Simulation summary

[r²SCAN] W→Ir substitution (W in place of Ir) at the Σ3 (111)[1-10] symmetric tilt GB in CsCl-structure IrAl, solute at its minimum-energy site, area per solute 0.62 nm²: shortest W-Ir distance from the solute = 2.41 Å, shortest W-Al distance from the solute = 2.62 Å, net atomic charge of the W solute (Bader) = -1.21 e, magnetic moment of the W solute (Hirshfeld) = 0.00 Bohr magnetons, Voronoi volume of the W solute = 15.2 Å3
[r²SCAN] W-doped Ir Σ5 (310)[001] symmetric tilt grain boundary (fcc), solute at its minimum-energy site, area per solute 0.94 nm²: shortest W-Ir distance from the solute = 2.62 Å, net atomic charge of the W solute (Bader) = 1.40 e, Voronoi volume of the W solute = 14.0 Å3